OFR2 predicts that CuAgTlAlS4 (I-4) has a ΔE_mix vs. I-4 Ag2TlAlS4 and I-4 Cu2TlAlS4 of -4.662 meV per atom.